Task: estimate the r2SCAN result for ZnCr5N4 in Cmcm.
Answer: bulk modulus B 189 GPa

Task: estimate the r2SCAN result for Ga₂Ge₇ in P-43m, cubic.
Answer: computed E_gap 0.00 eV

Q: What does r2SCAN give for Mn₂Ti₄O in Fd-3m, cubic?
A: The largest local moment is 2.56 μB, the magnetisation μ0M is 0.29 T, the magnitude of the spin polarisation of the Fermi-level density of states is 11 % and the magnetic energy difference ΔE = E_other − EFM (lowest-energy other order) is 25 meV per magnetic atom.

Task: estimate the r2SCAN+rVV10 result for the (111) facet of CdSrCs₂I₆ in P2₁/c, monoclinic.
Answer: surface energy σ 0.28 J m⁻²

Q: What does r2SCAN give for Ba3GaTiN4 in P1?
A: The average volume per atom is 19.4 Å3/atom.

Task: estimate the r2SCAN+U result for Mn₂Y₂O₅ in C2/m, monoclinic.
Answer: ΔEf -2.99 eV atom⁻¹

Q: What does r2SCAN give for Ni₄Co₂B in P2/c, monoclinic?
A: The average volume per atom is 9.9 Å3/atom.

Task: estimate the PBEsol+DMFT at 600 K with a fixed double counting, paramagnetic result for Co₅La₆GeC₅ in Pmmm, orthorhombic (double counting: fixed, bands: pbesol, kelvin: 600).
Answer: Eg (DMFT, paramagnetic) 0.0 eV, DMFT quasiparticle mass enhancement m*/mb 2.32, γ_DMFT per f.u. 108.7 mJ/(mol K²), max. long-lived local moment mz (DMFT, PM phase) 0.91 μB and largest DMFT instantaneous local moment m_inst along the spin quantisation axis 1.59 μB

Measurements on Ti2S3 (phase not stated) find a density of 3.71 g/cm³.
Task: estimate the r2SCAN+rVV10 result for Ti2S3 in P21/m.
Answer: crystal density 3.62 g/cm^3, E_coh per atom 5.46 eV atom⁻¹ and electronic density of states at the Fermi level N(EF) 0.327 per eV per atom

Measurements on LaI2 (I4/mmm) find a band gap of 0 eV (metallic, no gap).
Q: What does r2SCAN give for LaI2 in I4/mmm?
A: The computed E_gap is 0.00 eV.

Q: What does PET-MAD, harmonic, on a structure that the potential relaxed and DFT didn't give for SrMg4O5 in Pmmn?
A: The frequency of the softest zone-centre optic mode with a machine-learning interatomic potential (negative when imaginary) is 11 1/cm, the ML-potential frequency of the top Gamma-point phonon excluding the LO shift is 691 1/cm, the minimum phonon frequency over cell-doubling q-points with a machine-learned interatomic potential (negative values denote imaginary frequencies) is 5 1/cm, the frequency of the most unstable phonon mode with a machine-learned interatomic potential (negative, or 0 if all modes are stable) is 0 1/cm, the phonon ω_max (MLIP) is 691 1/cm and the ⟨ωph⟩ (ML potential) is 358 1/cm.

Task: estimate the r2SCAN+DMFT at 600 K with a fixed double counting, paramagnetic result for TiMnN in P4/nmm, tetragonal (double counting: fixed, bands: r2scan, kelvin: 600).
Answer: Eg (DMFT, paramagnetic) 0.0 eV, max. long-lived local moment mz (DMFT, PM phase) 0.88 μB and largest DMFT instantaneous local moment m_inst along the spin quantisation axis 2.27 μB